reaction H2* → 2 H* on Ni-terminated δ-Ni2Si(100) (axes b < a < c) precovered with 11.5 H per nm², 1.05 nm² cell
functional: rev-vdW-DF2
remark: this method missed its lab check on clean surfaces' barriers
activation barrier from the adsorbed reactant: 0.54 eV
reverse activation barrier from the separately adsorbed products: 0.10 eV
energy of the transition state relative to the gas-phase reactant: 0.27 eV
energy of the transition state less that on the clean surface, both relative to the gas: 0.41 eV

dissociation of adsorbed CO2 into adsorbed CO and O on Rh(100)
functional: optB88-vdW//rev-vdW-DF2
remark: the same calculation in rev-vdW-DF2 missed its lab check
activation barrier from the adsorbed reactant: 0.24 eV
energy of the transition state relative to the gas-phase reactant: -0.16 eV

initially bare ZrN(100), after replacing 4.8 N per nm² by O, reaction N(surface) + 1/2 O2(g) → O(surface) + 1/2 N2(g), 0.84 nm² cell
functional: rev-vdW-DF2//r2SCAN+rVV10
remark: not checked against measurements
mean reaction energy (from zero up to this coverage): -1.85 eV

clean AlN(10-10) slab, Cl atom (bonded to Si, and to Al of the surface; one of 2 alike) of intact adsorbed Si2Cl6, coverage 1.08 per nm²
functional: HSE06 ΔSCF on r2SCAN+rVV10 geometries
remark: its lab check passed, but had no case like this; at best metastable, as a reacted form is lower
core-level Cl 2p3/2 binding energy (from the vacuum level of the adsorbate-free surface, calibrated to one measured line): 206.26 eV

Si-Si bond-breaking attack of OH⁻(aq) on the Si(SiH3)F2-SiH3 cluster model of silicon, no further explicit waters, etchant at 1 mol/L, associative path
functional: ωB97M-V/SMD//B3LYP-D4
remark: this method missed its lab check; with so few waters the barrier may be far off
Gibbs energy barrier at 25 °C (largest rise from the reactants or any minimum reached first): 34.2 kJ/mol
log10 of the Eyring rate per bond in s⁻¹ (25 °C, 1 mol/L of etchant): 6.8

amorphous InGaZnO_x (In/Ga/Zn molar ratio 10/1/1), In atom (neighbours O at 2.13, 2.15, 2.18, 2.36 and 2.41 Å; H at 1.84 Å; nearest metal In at 3.00 Å; 1.84 Å from the defect) at an O vacancy holding one H (charge -1; as H on metal; the missing O was bonded to 3 In; nearest metals In at 1.8 Å, In at 2.2 Å, In at 2.2 Å, In at 2.9 Å and In at 3.6 Å)
functional: HSE06 ΔSCF on r2SCAN geometries
remark: not checked against measurements; a learned potential made the glass; it may ionize in a larger cell; metals trap two of the electrons, and in HSE06 such forms are almost never as stable as charge +1; without the cell's charged background, about 0.2 eV higher per unit of positive charge
core-level In 3d binding-energy shift (relative to its element's mean in the defect-free film): 0.02 eV

cubic yttria, complex of an aluminum substitutional on yttrium and a fluorine substitutional on oxygen, in its lowest form at each charge
functional: HSE
remark: not checked against measurements
lowest principal value of the elastic dipole (positive if it expands the crystal) (charge -1, Fermi level at the valence band top): -3.8 eV
middle principal value of the elastic dipole (positive if it expands the crystal) (charge -1, Fermi level at the valence band top): -1.1 eV
highest principal value of the elastic dipole (positive if it expands the crystal) (charge -1, Fermi level at the valence band top): 11.1 eV

2H-molybdenum diselenide (space group #194), palladium substitutional on molybdenum, with the pure elements as reservoirs
functional: rev-vdW-DF2 with HSE06 band edges
remark: not checked against measurements
formation energy with Fermi level in mid gap: 3.83 eV
most stable charge with Fermi level in mid gap: 0.00 e

the reaction N2H4* + F* → NH2NH* + HF* on Ir(211) precovered with 12.8 F per nm², 1.09 nm² cell
functional: rev-vdW-DF2
remark: not checked against measurements; the layer rearranges into a higher form than its reference, and a lower one may exist; an adsorbed state may be short-lived
reaction energy (each species adsorbed separately): 0.48 eV

aq. HO2⁻ oxidation of Si(SiH3)F2-SiH3 (Si-Si bond, Si cluster model), 6 further explicit waters, etchant at 1 mol/L, multistep oxidation
functional: ωB97M-V/C-PCM//B3LYP-D4
remark: this method missed its lab check; the change with temperature is unreliable; another of the molecules may react from a side branch more easily
log10 of the Eyring rate per bond in s⁻¹ (80 °C, 1 mol/L of etchant): 8.3

extra Ag atom at an interstitial site near the amorphous HfO2/amorphous InGaZn4O7 interface, 3.7 Å into the amorphous InGaZn4O7 from interface 2, bonded to 4 O at charge +5, bonded to 3 O + 3 Zn at charge +1
functional: r²SCAN
remark: one site in one model; a metastable level in HSE06; the glass itself may hold the carrier; includes a wider rearrangement of the stack; involves a charge at which the stack's own anions bond to each other; the defect moves or rebonds away from this site; its depth differs with its charge
transition level above valence band of amorphous InGaZn4O7 (+4/+3): 0.22 eV
transition level above valence band of amorphous InGaZn4O7 (+3/+2): 0.25 eV

the aqueous cleavage of the Sc-O bond of ScF2(H2O)-OSc(OH)2(H2O) (a cluster model of Sc2O3) by OH⁻, 3 further explicit waters, etchant at 1 mol/L, hydrolysis
functional: ωB97M-V/C-PCM//B3LYP-D4
remark: this method missed its lab check; the metal has fewer neighbors than in many solids, so may react far more easily than its film; the metal may hold too few waters; ωB97M-V's barriers on metals are below measured ones; forms with a further bridge, which can be much lower, were left out
Gibbs energy barrier at 25 °C (largest rise from the reactants or any minimum reached first): 44.0 kJ/mol
log10 of the Eyring rate per bond in s⁻¹ (25 °C, 1 mol/L of etchant): 5.1